First-principles data

InN (P63mc), Ge_N at the (10-10) IDB* inversion domain boundary, charge -1 | PBEsol on r2SCAN geometries (remark: not checked against measurements) | segregation energy at the site closest to the fault plane (negative = bound) 0.108 eV | E_seg at the most stable site near the fault, negative for binding -0.005 eV
W (Im-3m), Cr on W's site at the top of the slip by 1/2[1-11] on (110) | PBEsol on r2SCAN geometries (remark: not checked against measurements; the guest's magnetic state differs between sites; this method finds another magnetic state) | segregation energy at the site closest to the fault plane (negative = bound) -0.114 eV
GaN (P63mc), Ca substituting for Ga at an extrinsic stacking fault (ESF) on (0001), charge -1 | r²SCAN (remark: not checked against measurements) | dopant segregation energy at the site closest to the fault plane, taken from the side of the polar fault with the lower dopant energy, negative values meaning segregation is favored 0.369 eV | dopant segregation energy at the most favorable site near the fault, taken from the side of the polar fault with the lower dopant energy, negative values meaning segregation is favored 0.171 eV
Cu_Co defect 0.1 Å beneath the Co/Si-terminated (100) surface of CoSi | rev-vdW-DF2 (remark: this method missed its lab check on pure metals) | impurity segregation energy, E(this site) − E(same site type 4.3 Å deep) -0.93 eV
GaP (F-43m), Si_Ga at the (111) CTB, a rotation twin, charge +1 | PBEsol on rescaled r2SCAN geometries (VASP) (remark: not checked against measurements; uncertain by about 0.005 eV from the potential step across the fault) | dopant segregation energy at the site closest to the fault plane, taken from the side of the polar fault with the lower dopant energy, negative values meaning segregation is favored 0.010 eV | dopant segregation energy at the most favorable site near the fault, taken from the side of the polar fault with the lower dopant energy, negative values meaning segregation is favored -0.015 eV
Ir (Fm-3m), Te_Ir at the (111) CTB | r²SCAN (remark: not checked against measurements) | segregation energy at the site closest to the fault plane (negative = bound) -0.106 eV | E_seg at the most stable site near the fault, negative for binding -0.117 eV
Rh (Fm-3m), Cr on Rh's site at the intrinsic stacking fault on (111) | RPBE on r2SCAN geometries (remark: not checked against measurements) | segregation energy at the site closest to the fault plane (negative = bound) -0.076 eV | E_seg at the most stable site near the fault, negative for binding -0.074 eV
RuAl (Pm-3m), substitutional Ru on the Al sublattice at an anti-phase boundary on (110), with a shift of 1/2[1-11], after sliding sideways from the ideal structure | PBEsol on r2SCAN geometries (remark: not checked against measurements) | segregation energy at the site closest to the fault plane (negative = bound) -0.525 eV
GaSb (F-43m), Bi_Sb at the (111) CTB, a rotation twin, charge 0 | PBEsol on r2SCAN geometries (remark: not checked against measurements) | segregation energy at the site closest to the fault plane (negative = bound) -0.009 eV
Cu (Fm-3m), Co substituting for Cu at an extrinsic stacking fault (ESF) on (111) | PBEsol on r2SCAN geometries (remark: not checked against measurements) | segregation energy at the site closest to the fault plane (negative = bound) 0.024 eV | E_seg at the most stable site near the fault, negative for binding 0.011 eV
Pt (Fm-3m), rhodium on the platinum sublattice at the γus configuration for (111) slip by 1/6[11-2] | RPBE on r2SCAN geometries (remark: not checked against measurements) | segregation energy at the site closest to the fault plane (negative = bound) 0.025 eV | E_seg at the most stable site near the fault, negative for binding -0.016 eV
Mo (Im-3m), manganese on the molybdenum sublattice at the γus configuration for (112) slip by 1/2[11-1] | PBEsol on r2SCAN geometries (remark: not checked against measurements; this method finds another magnetic state) | segregation energy at the site closest to the fault plane (negative = bound) -0.336 eV
Zr (P63/mmc), interstitial H at the I2 stacking fault on (0001) | RPBE on r2SCAN geometries (remark: not checked against measurements) | segregation energy for the most stable site in the planar fault, with negative values meaning binding -0.173 eV
AlN (P63mc), Sb on Al's site at the I1 stacking fault on (0001), charge 0 | r²SCAN (remark: not checked against measurements; a lower structure may be missing) | segregation energy at the site closest to the fault plane (negative = bound) -0.291 eV | change in fault energy per 1% of sites, estimated for a dilute random solid solution -1.2 mJ/m²
BN (F-43m), Al on B's site at the intrinsic stacking fault on (111), charge 0 | HSE06 on r2SCAN geometries (remark: not checked against measurements) | segregation energy at the site closest to the fault plane (negative = bound) -0.317 eV
Ru (P63/mmc), In_Ru at the (10-12) CTB | PBEsol on r2SCAN geometries (remark: not checked against measurements; the reference site may not be converged) | segregation energy E_seg at the fault-plane site with the smaller atomic volume, negative if segregation is favourable 0.070 eV | E_seg at the most stable site near the fault, negative for binding -0.615 eV